Computed values

[MACE-MPA-0+D3(BJ) (machine-learned potential)] hexagonal ZnTe (#186), +0.5% biaxial strain parallel to (0001): E(ε) − E(0) = 0.462 meV/atom, mean in-plane normal stress in the tension-positive convention = 0.510 GPa
[PBEsol] Sc₃Al₂N₅ (#166), +2.4% (0001) biaxial strain, out-of-plane dimension fixed: E(ε) − E(0) = 19.52 meV/atom, mean in-plane normal stress in the tension-positive convention = 12.66 GPa
[PET-OMat-S (machine-learned potential)] Pb₂ZrSnO₆ (#99), -0.75% biaxial strain parallel to (100): E(ε) − E(0) = 1.266 meV/atom, mean in-plane normal stress in the tension-positive convention = -1.899 GPa
[CHGNet 0.3.0+D3(BJ) (machine-learned potential)] beta-Li₂BeSiO₄, ε = +2.25% along [010], all other strain components zero: E(ε) − E(0) = 2.154 meV/atom, σ_uniaxial (tensile > 0) = 3.457 GPa
[PET-OMat-S (machine-learned potential)] TiTa₃Co₈ (#115), -1% biaxial strain parallel to (001): E(ε) − E(0) = 2.811 meV/atom, mean in-plane normal stress in the tension-positive convention = -3.636 GPa
[PBE+D3(BJ)] ice VIII (H₂O), +1% (001) biaxial strain, out-of-plane dimension fixed: E(ε) − E(0) = -0.127 meV/atom, mean in-plane normal stress in the tension-positive convention = 0.594 GPa
[SevenNet-l3i5+D3(BJ) (machine-learned potential)] CdZnO₂ (#160), +1% biaxial strain parallel to (11-20): E(ε) − E(0) = 1.445 meV/atom, mean in-plane normal stress in the tension-positive convention = 1.637 GPa
[PBEsol] wurtzite AlN (P63mc), +2.4% uniaxial strain along [0001]: E(ε) − E(0) = 5.924 meV/atom, σ_uniaxial (tensile > 0) = 7.819 GPa
[PBEsol] TiO₂-II, -2.4% biaxial strain parallel to (010): E(ε) − E(0) = 13.75 meV/atom, mean in-plane normal stress in the tension-positive convention = -8.747 GPa
[PBE] linnaeite (Co₃S₄), +1.5% (110) biaxial strain, out-of-plane dimension fixed (remark: doubtful): E(ε) − E(0) = 5.556 meV/atom
[LAK] Cd2SeTe (P3m1), +2.25% biaxial strain in the (0001) plane: E(ε) − E(0) = 6.238 meV/atom, mean in-plane normal stress in the tension-positive convention = 1.432 GPa
[PBEsol] NaLiS₂ (#156), +0.5% biaxial strain parallel to (0001): E(ε) − E(0) = 0.185 meV/atom, mean in-plane normal stress in the tension-positive convention = 0.419 GPa
[PBEsol] BiSbSTe₂, two-dimensional structure, biaxial in-plane strain ε = +3%: E(ε) − E(0) = 13.46 meV/atom, avg. in-plane σ2D (tension > 0) = 2.280 N/m
[PET-OMat-S (machine-learned potential)] HfZr2N3 (P21/m), +1.5% uniaxial strain along [100]: E(ε) − E(0) = 2.342 meV/atom, σ_uniaxial (tensile > 0) = 4.203 GPa
[r2SCAN] GaSe, two-dimensional structure, uniaxial strain εxx = -0.5%, x ∥ shortest lattice vector: E(ε) − E(0) = 0.251 meV/atom, uniaxial stress (tension positive) = -0.386 N/m
[PET-MAD-S 1.6+D3(BJ) (machine-learned potential)] double perovskite Ba₂YNbO₆, +1% (111) biaxial strain, out-of-plane dimension fixed: E(ε) − E(0) = 2.966 meV/atom, mean in-plane normal stress in the tension-positive convention = 3.106 GPa
[PET-OMAD-S (machine-learned potential)] IrCo₂Cu₂Al₁₀ (#99), +3% biaxial strain parallel to (001): E(ε) − E(0) = 16.43 meV/atom, mean in-plane normal stress in the tension-positive convention = 5.485 GPa
[SevenNet-0 (machine-learned potential)] Y₃Ir₂Ga₂Sb₂ (#12), +1% uniaxial deformation along [001]: E(ε) − E(0) = 0.407 meV/atom, σ_uniaxial (tensile > 0) = 0.615 GPa
[PBEsol] GeSi₂O₆ (#5), +1% biaxial strain parallel to (001): E(ε) − E(0) = 0.292 meV/atom, mean in-plane normal stress in the tension-positive convention = 0.717 GPa
[MACE-MPA-0 (machine-learned potential)] Ti2VMn2Zn3 (Amm2), +2% biaxial strain in the (001) plane: E(ε) − E(0) = 2.654 meV/atom, mean in-plane normal stress in the tension-positive convention = 1.509 GPa
[PET-OMat-S (machine-learned potential)] InAlN₂ (#156), +2% uniaxial deformation along [0001]: E(ε) − E(0) = 4.639 meV/atom, σ_uniaxial (tensile > 0) = 5.603 GPa
[LDA] InAlAsSb (P3m1), -0.75% biaxial strain in the (10-10) plane: E(ε) − E(0) = 1.122 meV/atom, mean in-plane normal stress in the tension-positive convention = -0.872 GPa
[RPBE] TaNbC (#156), +4.5% biaxial strain parallel to (10-10): E(ε) − E(0) = 70.17 meV/atom, mean in-plane normal stress in the tension-positive convention = 16.55 GPa
[rigid-ion Morse (force field)] Cr₃FeO₆ (#146), -2% biaxial strain parallel to (0001): E(ε) − E(0) = 9.995 meV/atom, mean in-plane normal stress in the tension-positive convention = -8.437 GPa